First-principles data

MgZnF₄ [I4₁/amd, No. 141], pressure: 5 GPa by DFT-PBE => atomic volume 10 Å3/atom
CrTaO4 [I41md], +2.4% biaxial strain in the (110) plane by DFT-PBEsol (remark: doubtful) => electron effective mass 1.65 m_0
TaNbO₄ [P2₁/c, No. 14], under biaxial strain of -1.5% in the (010) plane, other dimensions fixed by DFT-PBE => electronic density of states near the Fermi level (within about 0.4 eV) 0.424 states/eV per atom, strain energy per atom 9.373 meV per atom, mean in-plane stress (negative in compression) -8.033 GPa
Mg₂ZnCl₆ [C2/m, No. 12], +2% equibiaxial strain in (001) by PBE+D3(BJ) => static dielectric constant ε0 7
Rb₃As₅O₉ [P31m, No. 157], at the lattice parameters of Cs₃As₅O₉ by DFT-PBE => electron effective mass 0.68 m_0
TiSi₂O₆ [C222, No. 21] by DFT (LDA) => atomic volume 15 Å3/atom
CsW₂O₆ [Fd3̄m, No. 227], under biaxial strain of +2% in the (001) plane, other dimensions fixed by DFT-PBEsol => average nearest-neighbor distance ⟨dNN⟩ 2.091 Å, shortest bond length from O to its first coordination sphere 1.939 Å, distance from O to its farthest first-shell neighbor 1.955 Å
BaSrHfTiO₆ [P4₂/mmc, No. 131] by MACE-MPA-0 (machine-learned potential) => incompressibility 166 GPa
SnSi11 [R3], +4.5% biaxial strain in the (0001) plane by DFT (LDA) (remark: doubtful: the gap is so narrow that the bands may be crossed or inverted) => theoretical band gap 0.1 eV
YGa₄AlN₆ [P3m1, No. 156] by DFT (LDA) (remark: doubtful: it includes the strain energy of another functional's geometry) => ΔEf -1.0 eV atom⁻¹
Na₄SiCO₆ [C2, No. 5] by DFT-PBE => atomic volume 13 Å3/atom
PtNi3Si4 [Pm] by DFT-PBE => atomic volume 13 Å3/atom